Fe8SbAs2P in Imm2 by rev-vdW-DF2 (remark: doubtful: it includes the strain energy of another functional's geometry) => mixing enthalpy with respect to Imma Fe4SbAs and Imma Fe4AsP 35.90 meV per atom